compound & space group & functional & result \\
\hline
Nb$_2$WSi$_6$ & C222 & hybrid DFT (HSE06) & N(E) within ~0.4 eV of E$_F$ 0.216 states/eV per atom; polycrystalline shear modulus in the Voigt-Reuss-Hill approximation 168.6 GPa; VRH Young's modulus 398.4 GPa; Hill-averaged Poisson ratio 0.181; longitudinal acoustic velocity (polycrystalline average) 7.822 km/s; S-wave velocity of the polycrystalline material 4.880 km/s \\
Pd$_3$Ni$_3$GeSi$_5$ & P4mm & DFT (r2SCAN) & N(E) within ~0.4 eV of E$_F$ 0.287 states/eV per atom \\